Compound  Symmetry  Theory  Result
Y₂MgNi₃Ge₄  P4̄m2, #115  DFT (r2SCAN)  compression modulus 112 GPa
Hf₂Hg  I4/mmm, #139  DFT (r2SCAN)  V/N 22 A^3/atom